Simulation summary

Ir4CuNi3 in Fmm2
functional: r²SCAN
density of states within about 0.2 eV of the Fermi level: 1.206 states/eV per atom

HfZrSnSe6 in P3m1, at 0.5 GPa
functional: SCAN
density of states within about 0.2 eV of the Fermi level: 0.350 states/eV per atom

intermetallic CoPt$_6$In in P4/mmm, tetragonal
functional: r²SCAN
remark: not the ground state
density of states within about 0.2 eV of the Fermi level: 0.769 states/eV per atom
spin polarisation near the Fermi level: 4.58 %
largest spin moment on one atom: 2.355 μB

FeB-type TiSi, +1.2% shear deformation between [001] and [100]
functional: GGA-PBEsol
density of states within about 0.2 eV of the Fermi level: 0.299 states/eV per atom
energy relative to the unstrained cell: 0.670 meV/atom
shear stress: 1.227 GPa

Zr5WZn2 in I4/mmm, -3% biaxial strain in the (110) plane, other dimensions held
functional: GGA-PBEsol
density of states within about 0.2 eV of the Fermi level: 0.975 states/eV per atom
energy relative to the unstrained cell: 27.01 meV/atom
mean in-plane stress, positive in tension: -8.281 GPa

CaCu5As4 in P-3m1
functional: r²SCAN
density of states within about 0.2 eV of the Fermi level: 0.450 states/eV per atom

purple plague (Al$_2$Au), +2% [110] uniaxial strain
functional: HSE12
density of states within about 0.2 eV of the Fermi level: 0.246 states/eV per atom
mean Fermi velocity: 13.30 10⁵ m/s

Sn2C3 in Imm2
functional: rev-vdW-DF2
density of states within about 0.2 eV of the Fermi level: 0.227 states/eV per atom

tin sulfide SnS in P6$_3$/mmc, hexagonal
functional: HSE06
density of states within about 0.2 eV of the Fermi level: 0.136 states/eV per atom

ordered ScP$_{0.5}$Sb$_{0.5}$ in P6$_3$/mmc, hexagonal
functional: optB88-vdW
density of states within about 0.2 eV of the Fermi level: 0.361 states/eV per atom

yttrium tungsten oxide YWO$_4$ in Cmmm, orthorhombic
functional: GGA-PBEsol
density of states within about 0.2 eV of the Fermi level: 0.432 states/eV per atom

Mg4PdHg2 in R-3m, on the lattice of Mg4PdZn2
functional: r²SCAN
density of states within about 0.2 eV of the Fermi level: 0.277 states/eV per atom

InScCS in P2/m, monoclinic, +1% [001] uniaxial strain
functional: GGA-PBEsol
density of states within about 0.2 eV of the Fermi level: 0.153 states/eV per atom
energy relative to the unstrained cell: 0.692 meV/atom
uniaxial stress, positive in tension: 1.585 GPa

intermetallic Mg$_2$Cd$_3$InCu$_2$ in C222, orthorhombic, cell parameters taken from Mg$_2$Cd$_3$AgCu$_2$
functional: HSE06
remark: doubtful
density of states within about 0.2 eV of the Fermi level: 0.270 states/eV per atom

Zr$_3$S$_3$Se$_2$Te in P3m1, trigonal
functional: MS1
density of states within about 0.2 eV of the Fermi level: 0.184 states/eV per atom

titanium ruthenium molybdenum nitride TiRu$_2$MoN$_4$ in P3m1, trigonal
functional: GGA-PBEsol
density of states within about 0.2 eV of the Fermi level: 0.733 states/eV per atom

ordered FeSi$_{0.25}$Ge$_{0.75}$ in Im$\bar{3}$m, cubic
functional: r²SCAN
remark: doubtful
density of states within about 0.2 eV of the Fermi level: 0.206 states/eV per atom

NbAg in P4/nmm
functional: r²SCAN
density of states within about 0.2 eV of the Fermi level: 0.743 states/eV per atom
mean Fermi velocity: 4.204 10⁵ m/s
shear modulus (Hill average): 48.47 GPa
Young's modulus (Hill average): 130.2 GPa
elastic constant C11: 178.9 GPa
elastic constant C12: 151.0 GPa

HfAuCuIn in F-43m, on the lattice of HfPdCuIn
functional: LDA
density of states within about 0.2 eV of the Fermi level: 0.316 states/eV per atom

lutetium nickel aluminum germanide Lu$_3$NiAl$_3$Ge$_2$ in P$\bar{6}$2m, hexagonal
functional: r2SCAN-L
density of states within about 0.2 eV of the Fermi level: 0.447 states/eV per atom

intermetallic LuNb$_2$Al$_4$ in I4/mmm, tetragonal
functional: AM05
density of states within about 0.2 eV of the Fermi level: 0.487 states/eV per atom

Co4Al3Ge in Pmmm, -2% uniaxial strain along [001]
functional: GGA-PBEsol
density of states within about 0.2 eV of the Fermi level: 0.595 states/eV per atom
largest spin moment on one atom: 0.000 μB
energy relative to the unstrained cell: 2.294 meV/atom
uniaxial stress, positive in tension: -0.519 GPa

intermetallic Ca$_3$Ga$_4$Sn$_2$ in C2/m, monoclinic
functional: GGA-PBEsol
density of states within about 0.2 eV of the Fermi level: 0.309 states/eV per atom

intermetallic Ti$_2$NiZn$_5$ in I4/mmm, tetragonal, (110) in-plane biaxial strain of -0.5%
functional: r²SCAN
density of states within about 0.2 eV of the Fermi level: 0.659 states/eV per atom
energy relative to the unstrained cell: 0.262 meV/atom
mean in-plane stress, positive in tension: -0.610 GPa